First-principles data

## a-Al$_2$O$_3$ (7.2 OH/nm²), reaction O-H* + MoO2Cl2 → O-MoO2Cl* + HCl at a full inhibitor layer of pinacolborane (bound by HBpin + H* → BC6H12O2* + H2; 2.7 per nm²), 1.11 nm² cell, gas at 10 Pa
transition-state theory on r2SCAN+rVV10 results
remark: not checked against measurements; from a constrained structure, not a true saddle; one patch of a glass that a learned potential made; the slab has a lower form; with estimated vibrations
log10 of the net rate per site in s⁻¹, ignoring competing reactions (250 °C): -4.2
log10 of the net rate per site in s⁻¹, ignoring competing reactions (400 °C): -3.5
log10 of the net rate per site in s⁻¹, ignoring competing reactions (550 °C): -3.0

## pristine TiN(100), reaction [C5H4N]* + Mo(cht)(CO)3 → [C5H4N]Mo(cht)(CO)2* + CO (Mo(cht)(CO)3 = tricarbonyl(cycloheptatriene)molybdenum) at a full inhibitor layer of pyridine (bound by pyridine → C5H4N* + ½ H2; 4.5 per nm²), less one molecule per cell,, 1.78 nm² cell, gas at 10 Pa
transition-state theory on r2SCAN+rVV10 results
remark: not checked against measurements; a spectator ligand has slipped on or left its metal; its electronic state is in doubt; with estimated vibrations
log10 of the net rate per site in s⁻¹, ignoring competing reactions (150 °C): -28.7
log10 of the net rate per site in s⁻¹, ignoring competing reactions (250 °C): -23.8
log10 of the net rate per site in s⁻¹, ignoring competing reactions (350 °C): -20.5

## clean (0001) facet of Ru, reaction CoCp2 → C10H9Co* + H* (by C-H scission; CoCp2 = bis(cyclopentadienyl)cobalt) at a full inhibitor layer of acetic acid (bound by AcOH → C2H3O2* + ½ H2; 7.6 per nm²), 1.57 nm² cell, gas at 10 Pa
transition-state theory on optB88-vdW//r2SCAN+rVV10 results
remark: not checked against measurements; from a constrained structure, not a true saddle; the final products' energy is unknown; the inhibitors move aside, over an unknown barrier; with estimated vibrations
log10 of the net rate per site in s⁻¹, ignoring competing reactions (150 °C): -61.6
log10 of the net rate per site in s⁻¹, ignoring competing reactions (250 °C): -50.0
log10 of the net rate per site in s⁻¹, ignoring competing reactions (350 °C): -42.1

## hydroxylated m-ZrO$_2$(-111) with 4.5 × 10¹⁴ bridging OH/cm², reaction MoO2(acac)2 → MoO2(acac)* + acac* (MoO2(acac)2 = bis(acetylacetonato)dioxomolybdenum), 1.33 nm² cell, gas at 10 Pa
transition-state theory on rev-vdW-DF2//r2SCAN+rVV10 results
remark: this method missed its lab check on sticking probabilities; a lower path may exist; includes a rearrangement of the surface; other bonds change too; the saddle may be that of another motion; with estimated vibrations
log10 of the net rate per site in s⁻¹, ignoring competing reactions (150 °C): 4.0
log10 of the net rate per site in s⁻¹, ignoring competing reactions (250 °C): 4.0
log10 of the net rate per site in s⁻¹, ignoring competing reactions (350 °C): 2.9
log10 of the net rate per site in s⁻¹, ignoring competing reactions (450 °C): 0.1

## (2×1)-reconstructed Si(100) with each dimer capped by one OH and one H (OH groups all on the same side of the row), reaction Ru(dmbd)(CO)3 → Ru(dmbd)(CO)2* + CO (Ru(dmbd)(CO)3 = tricarbonyl(2,3-dimethylbutadiene)ruthenium), 1.18 nm² cell, gas at 10 Pa
transition-state theory on r2SCAN+rVV10 results
remark: this method missed its lab check on sticking probabilities; with estimated vibrations
log10 of the net rate per site in s⁻¹, ignoring competing reactions (150 °C): -13.8
log10 of the net rate per site in s⁻¹, ignoring competing reactions (250 °C): -11.4
log10 of the net rate per site in s⁻¹, ignoring competing reactions (350 °C): -9.7
log10 of the net rate per site in s⁻¹, ignoring competing reactions (450 °C): -8.5

## a-HfO$_2$ (6.7 OH/nm²), reaction Si(nPr)Cl3 → Si(nPr)Cl2* + Cl* (Si(nPr)Cl3 = trichloro(propyl)silane), 1.19 nm² cell, gas at 10 Pa
transition-state theory on HSE06-D3(BJ)//r2SCAN+rVV10 results
remark: r2SCAN+rVV10 missed its lab check on sticking probabilities; a lower path may exist; includes a rearrangement of the surface; one patch of a glass that a learned potential made; other bonds change too; the product can fall back, so it assumes a further step that takes 1 s; with estimated vibrations
log10 of the net rate per site in s⁻¹, ignoring competing reactions (150 °C): 4.1
log10 of the net rate per site in s⁻¹, ignoring competing reactions (250 °C): 3.0
log10 of the net rate per site in s⁻¹, ignoring competing reactions (350 °C): 0.3
log10 of the net rate per site in s⁻¹, ignoring competing reactions (450 °C): -1.8

## (101) surface of α-cristobalite SiO$_2$ with 4.9 Si–H bonds per nm², reaction Si-H* + Hf(MeCp)2Me(OMe) → Si-OMe* + HfH(MeCp)2Me (Hf(MeCp)2Me(OMe) = methoxo(methyl)bis(methylcyclopentadienyl)hafnium), 1.63 nm² cell, gas at 10 Pa
transition-state theory on optB88-vdW//r2SCAN+rVV10 results
remark: r2SCAN+rVV10 missed its lab check on sticking probabilities; a lower path may exist
log10 of the net rate per site in s⁻¹, ignoring competing reactions (150 °C): -9.9
log10 of the net rate per site in s⁻¹, ignoring competing reactions (250 °C): -8.9
log10 of the net rate per site in s⁻¹, ignoring competing reactions (350 °C): -8.1
log10 of the net rate per site in s⁻¹, ignoring competing reactions (450 °C): -7.6

## clean (100) facet of Cu, reaction [C4H9S]* + Hf(NMe2)4 → NMe2* + [C4H9S]Hf(NMe2)3 (Hf(NMe2)4 = tetrakis(dimethylamido)hafnium) at a full inhibitor layer of butanethiol (bound by BuSH → C4H9S* + ½ H2; 5.9 per nm²), less one molecule per cell,, 1.01 nm² cell, gas at 10 Pa
transition-state theory on r2SCAN+rVV10 results
remark: not checked against measurements; a surface atom is drawn up, over an unknown barrier; an inhibitor lifts off the surface, over an unknown barrier; from a constrained structure, not a true saddle; the final products' energy is unknown; the reference layer relaxed to a lower form; with estimated vibrations
log10 of the net rate per site in s⁻¹, ignoring competing reactions (150 °C): -36.8
log10 of the net rate per site in s⁻¹, ignoring competing reactions (250 °C): -30.8
log10 of the net rate per site in s⁻¹, ignoring competing reactions (350 °C): -26.7

## clean (110) facet of Mo, reaction Ta(NtBu)(NMe2)3 → C10H26N4Ta* + H* (by C-H scission; Ta(NtBu)(NMe2)3 = (tert-butylimido)tris(dimethylamido)tantalum) at a full inhibitor layer of aniline (bound by aniline → C6H6N* + ½ H2; 2.6 per nm²), 1.54 nm² cell, gas at 10 Pa
transition-state theory on rev-vdW-DF2//r2SCAN+rVV10 results
remark: not checked against measurements; an unconfirmed saddle; other bonds change too; with estimated vibrations
log10 of the net rate per site in s⁻¹, ignoring competing reactions (150 °C): -17.3
log10 of the net rate per site in s⁻¹, ignoring competing reactions (250 °C): -15.2
log10 of the net rate per site in s⁻¹, ignoring competing reactions (350 °C): -13.7

## amorphous TiO$_2$ surface with 4.1 OH per nm², after ligand-exchange chemisorption O-H* + Ru(dmpd)2 → O-Ru(dmpd)* + Hdmpd, reaction Ru(dmpd)* + H2 → RuH(dmpd)* + H* (with that H on an atom that held the fragment), 1.46 nm² cell, gas at 10 Pa
transition-state theory on HSE06-D3(BJ)//r2SCAN+rVV10 results
remark: not checked against measurements; one patch of a glass that a learned potential made; the precursor's own reaction is doubtful; the product can fall back, so it assumes a further step that takes 1 s
log10 of the net rate per site in s⁻¹, ignoring competing reactions (150 °C): -4.3
log10 of the net rate per site in s⁻¹, ignoring competing reactions (250 °C): -5.5
log10 of the net rate per site in s⁻¹, ignoring competing reactions (350 °C): -6.3
log10 of the net rate per site in s⁻¹, ignoring competing reactions (450 °C): -6.9

## clean tungsten-terminated WC(0001), reaction HfCp(NMe2)3 → C11H22HfN3* + H* (by C-H scission; HfCp(NMe2)3 = (cyclopentadienyl)tris(dimethylamido)hafnium), 0.88 nm² cell, gas at 10 Pa
transition-state theory on optB88-vdW//r2SCAN+rVV10 results
remark: r2SCAN+rVV10 missed its lab check on sticking probabilities; crowded by its periodic images
log10 of the net rate per site in s⁻¹, ignoring competing reactions (150 °C): 4.1
log10 of the net rate per site in s⁻¹, ignoring competing reactions (250 °C): 4.1
log10 of the net rate per site in s⁻¹, ignoring competing reactions (350 °C): 4.0
log10 of the net rate per site in s⁻¹, ignoring competing reactions (450 °C): 4.0

## clean (0001) facet of Co, reaction [C5H7O2]* + CoCp(CO)2 → [C5H7O2]Co(C5H5)(CO)* + CO (CoCp(CO)2 = dicarbonyl(cyclopentadienyl)cobalt) at a full inhibitor layer of acetylacetone (enol) (bound by Hacac → C5H7O2* + ½ H2; 2.7 per nm²), less one molecule per cell,, 1.47 nm² cell, gas at 10 Pa
transition-state theory on optB88-vdW//r2SCAN+rVV10 results
remark: not checked against measurements; from a constrained structure, not a true saddle; the product can fall back, so it assumes a further step that takes 1 s; with estimated vibrations
log10 of the net rate per site in s⁻¹, ignoring competing reactions (150 °C): -9.8
log10 of the net rate per site in s⁻¹, ignoring competing reactions (250 °C): -4.8
log10 of the net rate per site in s⁻¹, ignoring competing reactions (350 °C): -1.4